Computed values

cubic Cu [Fm-3m], substitutional W on the Cu site at the maximum of the generalized stacking fault energy (GSFE) curve for 1/6[11-2] slip on the (111) plane
functional: r2SCAN
remark: not checked against measurements
E_seg at the site nearest the fault plane, negative for binding: 0.005 eV
segregation energy at the lowest-energy site near the fault (negative = bound): -0.008 eV
Δγ per 1% of sites (dilute random solution estimate): 0.8 mJ/m²

hexagonal Ru [P6_3/mmc], interstitial carbon atom at an I₁-type stacking fault on (0001)
functional: PBEsol on r2SCAN geometries
remark: not checked against measurements
ΔE_seg, most favourable site in the fault, negative values favouring segregation: -0.864 eV

hexagonal SiC [P6_3mc], substitutional Sc on the Si site at the (6,2) double Shockley stacking fault on the (0001) plane, 4H polytype, Zhdanov notation read towards the Si face, charge state -1
functional: PBEsol on rescaled r2SCAN geometries (VASP)
remark: not checked against measurements; uncertain by about 0.01 eV from the potential step across the fault
energy change on moving the guest from a bulk cubic site on its lower-energy side of the polar fault to the site nearest the fault plane (negative if bound): 0.380 eV
energy change on moving the guest from a bulk cubic site on its lower-energy side of the polar fault to the lowest-energy site near the fault (negative if bound): 0.229 eV

GaN [P63mc], Se on N's site at the extrinsic stacking fault on (0001), charge +1
functional: PBEsol on r2SCAN geometries
remark: not checked against measurements
dopant segregation energy at the site closest to the fault plane, taken from the side of the polar fault with the lower dopant energy, negative values meaning segregation is favored: 0.145 eV
dopant segregation energy at the most favorable site near the fault, taken from the side of the polar fault with the lower dopant energy, negative values meaning segregation is favored: -0.011 eV